According to PBEsol, the (0001) surface of rhombohedral Ti2Pt3Zn2 (space group #166) (13.2 Å thin film) has an average DOS within approximately ±0.2 eV of the Fermi level of 0.479 states/eV per atom. According to HSE06, P substituting for Se in Sn3Ge4SeTe6 (space group R3m) (1 in 4) has a calculated maximum bandgap in the neighbourhood of the Fermi energy of 0.276 eV and a calculated electronic gap between occupied and empty levels of 0.000 eV. According to r2SCAN, orthorhombic TaNb3Ru6 (space group #38) has an average distance d_avg from Nb to the 8 nearest atoms of 2.687 Å. At the r2SCAN level, vanadium on the Ti site (next to 1 Rh and 12 Ti) in tetragonal Ti5Rh (space group #123) (substituted fraction x = 1/20) shows a substitutional energy of 0.16 eV. At the LDA level, C on the N site in filled beta-Mn-type Mo3Ni2N (substituted fraction x = 1/4) (remark: doubtful: the average over energy may be far from the value at the Fermi level itself, and can even change the other way) shows an average DOS within approximately ±0.4 eV of the Fermi level of 0.697 states/eV per atom. According to HSEsol, monoclinic Ta7NbN6 (space group #12) has a volume of 11.5 Å³ per atom. According to BEEF-vdW, monoclinic Pd6Ag7Hg (space group #5) has a ΔE_f of -0.06 eV atom⁻¹. Measurements on undoped CuAlTe2 (I-42d) find a band gap of 2.06 eV (approximate). At the HSE06 level, Ag on the Al site in chalcopyrite CuAlTe2 (10% Ag substitution) (remark: doubtful: the k-mesh, or the interpolation on it, may be too coarse) shows a calculated maximum bandgap in the neighbourhood of the Fermi energy of 1.870 eV. According to PBEsol, a neutral O vacancy (site 2 of 2) in rhombohedral TiVO3 (space group #155) (relative to the pure elements, supercell of 40 atoms) has a formation energy E_f of 5.79 eV. According to PBEsol, monoclinic Pd2Pt5Au3Ag (space group #8) has a volume of 15.7 Å³ per atom. According to r2SCAN, N on the O site (2-fold site) in tetragonal Ca3Ga2O6 (space group #139) (4.17% N substitution) has a net spin magnetic moment per cell of 1 μB and a max. atomic spin moment m_s of 0.647 μB. According to SCAN+rVV10, a thin (001)-oriented layer of NiGaO3 (~9 Å thick ({0001} of the parent hexagonal lattice), outermost Ga replaced by In) has a max. atomic spin moment m_s of 1.533 μB. According to r2SCAN+rVV10, Zn on the B site (next to 4 N) in orthorhombic B5N3P2 (space group #44) (substituted fraction x = 1/35) has a substitutional energy of 0.92 eV. At the SCAN+rVV10 level, neutral O at an interstitial site in monoclinic Sn3PtS4Se4 (space group #6) (periodic cell with 24 atoms) shows a calculated maximum bandgap in the neighbourhood of the Fermi energy of 0.800 eV and a calculated electronic gap between occupied and empty levels of 0.800 eV. At the PBEsol level, a neutral Cr vacancy in cubic ScTaCr4 (space group #216) (periodic cell with 24 atoms) shows an average DOS within approximately ±0.4 eV of the Fermi level of 0.945 states/eV per atom. At the PBEsol level, monoclinic MnBeTe2 (space group #8) (remark: not the ground state) shows a magnetization M of 1.25 μB per atom. According to r2SCAN, monoclinic Pd2Pt2Ni4Si3Ge (space group #6) has an average distance d_avg from Ge to the 9 nearest atoms of 2.512 Å and an average distance d_avg from Si to the 9 nearest atoms of 2.443 Å. At the r2SCAN level, trigonal RbScGeCl6 (space group #149) shows a volume of 31.4 Å³ per atom. At the PBEsol level, Er on the Nb site in trigonal Mg3Nb6O11 (space group #164) (substituted fraction x = 1/12) shows a lattice parameter a of 6.052 Å, a lattice constant c of 7.500 Å, an average of the 5 shortest interatomic distances from the doping site of 2.205 Å and a per-atom volume change ΔV/V_0 of 1.192 %. At the PBEsol+DMFT level, N on the B site (7-fold site) in rhombohedral NiB4 (space group #166) (substituted fraction x = 1/52) shows a highest long-lived on-site d-electron moment in the paramagnetic (PM) phase of 0.043 μB and an instantaneous d-shell moment (maximum over sites) of 1.054 μB. At the optB88-vdW level, As substituting for Ge (site 2 of 2) in IrPd3Ge2Si2 (space group Pm) (12.5% As) shows an average DOS within approximately ±0.4 eV of the Fermi level of 0.277 states/eV per atom. According to HSE12s, the (100) surface of tetragonal TlCuF3 (space group #140) (8.9 Å thin film) has a calculated band gap of 0.00 eV. According to optB88-vdW, the (10-11) surface of rhombohedral Ta5Ni8 (space group #166) (12.2 Å thin film) has a work function Φ of 4.18 eV. According to optB88-vdW, a neutral Te vacancy (site 4 of 6) in trigonal HfZrPtTe6 (space group #156) (periodic cell with 36 atoms) has an average DOS within approximately ±0.4 eV of the Fermi level of 0.334 states/eV per atom. According to MACE-MPA-0 (machine-learned potential), RuIrCuAl (space group P4mm) has a ΔE_f of -0.19 eV atom⁻¹. According to r2SCAN, the (001) surface of SrGeSe3 (space group C2/m) (4.7 Å film) has a conduction band minimum below the vacuum level of 3.49 eV. At the HSE06 level, Ge on the As site (site 3 of 5) in monoclinic Ga7P2As5 (space group #8) (substituted fraction x = 1/10) (remark: doubtful: the cell isn't fully relaxed) shows a calculated maximum bandgap in the neighbourhood of the Fermi energy of 1.076 eV and a calculated electronic gap between occupied and empty levels of 0.000 eV. According to r2SCAN, rhombohedral Au2AgZn4 (space group #166) has an average DOS within approximately ±0.2 eV of the Fermi level of 0.264 states/eV per atom. According to HISS+SOC, the (001) surface of Pt2Ag (space group P21/m) (8.3 Å film) has a calculated band gap of 0.00 eV. According to MACE-MPA-0 (machine-learned potential), orthorhombic YPt2Ge (space group #62) has a lowest zone-centre optic mode frequency (negative when imaginary) of 45.21 1/cm. At the PBEsol level, tetragonal Zr2Ti2CrN5 (space group #107) (remark: not the ground state) shows a ΔE_f of -1.58 eV atom⁻¹. At the PBEsol level, a neutral Ge vacancy (site 4 of 8) in Sn3Ge4 (space group Cm) (42-atom cell) shows an average DOS within approximately ±0.4 eV of the Fermi level of 0.197 states/eV per atom.